crystal & symmetry & theory & mean atomic volume [Å³ per atom] \\
\hline
PtIn7V7O28(SO4) & P1, #1 & r2SCANh & 13.4 \\
CdIn2O2Br4 & P21/c, #14 & r2SCAN+rVV10 & 24.6 \\